Formula	Symmetry	System	Functional	Result
InGaZnO4	P2/m	vacancy of In next to interstitial H, Ga and Zn ordered in rows, charge -1, spin 1/2, on the In site with 6 O at a mean 2.19 Å, about Cs symmetry	DD-PBE0 on HSE06 geometries	total net spin on gallium atoms 0.00 electrons; total net spin on hydrogen atoms 0.00 electrons; total net spin on indium atoms -0.01 electrons; total net spin on oxygen atoms 1.00 electrons; total net spin on zinc atoms 0.01 electrons
hexagonal gallium nitride	-	Sn_Ga–Va_Ga center, charge -1, spin 1/2, about C1 symmetry	HSE06	total net spin on gallium atoms -0.01 electrons; total net spin on nitrogen atoms 1.01 electrons; total net spin on tin atoms 0.00 electrons